Calculated properties

[r²SCAN] Rh₄Zn₅Ge [C2/m, #12]: mean net atomic charge of Rh from Bader analysis = -0.56 e, mean net atomic charge of Zn from Bader analysis = 0.39 e, mean net atomic charge of Ge from Bader analysis = 0.32 e
[r²SCAN+rVV10] PdPtBr₆ [P3̄1m, #162]: mean net atomic charge of Pd from Bader analysis = 0.64 e, mean net atomic charge of Pt from Bader analysis = 0.65 e, mean net atomic charge of Br from Bader analysis = -0.22 e
[r²SCAN] Nb₂Pd₄Pt [C2/m, #12]: mean net atomic charge of Nb from Bader analysis = 1.46 e, mean net atomic charge of Pd from Bader analysis = -0.52 e, mean net atomic charge of Pt from Bader analysis = -0.85 e
[r²SCAN] TiTaNiPt [P4mm, #99]: mean net atomic charge of Ti from Bader analysis = 1.35 e, mean net atomic charge of Ta from Bader analysis = 0.45 e, mean net atomic charge of Ni from Bader analysis = -0.52 e, mean net atomic charge of Pt from Bader analysis = -1.28 e
[r²SCAN] Sr₂PdGa₃Al₄ [P4̄m2, #115]: mean net atomic charge of Sr from Bader analysis = 1.35 e, mean net atomic charge of Pd from Bader analysis = -1.79 e, mean net atomic charge of Ga from Bader analysis = -1.67 e, mean net atomic charge of Al from Bader analysis = 1.03 e
[r²SCAN] SrCa₃(CO₃)₄ [R32, #155]: mean net atomic charge of Sr from Bader analysis = 1.70 e, mean net atomic charge of Ca from Bader analysis = 1.67 e, mean net atomic charge of C from Bader analysis = 2.38 e, mean net atomic charge of O from Bader analysis = -1.35 e
[r²SCAN] Y₅As₄S [I4/m, #87]: mean net atomic charge of Y from Bader analysis = 1.82 e, mean net atomic charge of As from Bader analysis = -1.89 e, mean net atomic charge of S from Bader analysis = -1.55 e
[r²SCAN] Hf5O2N5 [Cm]: mean net atomic charge of Hf from Bader analysis = 2.38 e, mean net atomic charge of O from Bader analysis = -1.42 e, mean net atomic charge of N from Bader analysis = -1.81 e
[r²SCAN+rVV10] TlSbH2F8 [C2/m]: mean net atomic charge of Tl from Bader analysis = 0.94 e, mean net atomic charge of Sb from Bader analysis = 3.40 e, mean net atomic charge of H from Bader analysis = 0.75 e, mean net atomic charge of F from Bader analysis = -0.73 e
[r²SCAN] CaMgCdF₆ [P4₂nm, #102]: mean net atomic charge of Ca from Bader analysis = 1.69 e, mean net atomic charge of Mg from Bader analysis = 1.80 e, mean net atomic charge of Cd from Bader analysis = 1.51 e, mean net atomic charge of F from Bader analysis = -0.83 e
[r²SCAN+rVV10] C₉H₉Cl₃ [P1̄, #2]: mean net atomic charge of C from Bader analysis = 0.04 e, mean net atomic charge of H from Bader analysis = 0.05 e, mean net atomic charge of Cl from Bader analysis = -0.25 e
[r²SCAN] Sc2ZrB6 [P6/mmm]: mean net atomic charge of Sc from Bader analysis = 1.59 e, mean net atomic charge of Zr from Bader analysis = 1.66 e, mean net atomic charge of B from Bader analysis = -0.81 e
[r²SCAN] Ti₂CoRh [P4/mmm, #123]: mean net atomic charge of Ti from Bader analysis = 1.37 e, mean net atomic charge of Co from Bader analysis = -1.24 e, mean net atomic charge of Rh from Bader analysis = -1.51 e
[r²SCAN] Ba₈Au₅F [I4̄, #82]: mean net atomic charge of Ba from Bader analysis = 1.13 e, mean net atomic charge of Au from Bader analysis = -1.63 e, mean net atomic charge of F from Bader analysis = -0.93 e
[r²SCAN] NaTlReF6 [P-31c]: mean net atomic charge of Na from Bader analysis = 0.91 e, mean net atomic charge of Tl from Bader analysis = 0.94 e, mean net atomic charge of Re from Bader analysis = 2.52 e, mean net atomic charge of F from Bader analysis = -0.73 e
[r²SCAN+rVV10] La₂AuN [Pnma, #62]: mean net atomic charge of La from Bader analysis = 1.62 e, mean net atomic charge of Au from Bader analysis = -1.52 e, mean net atomic charge of N from Bader analysis = -1.72 e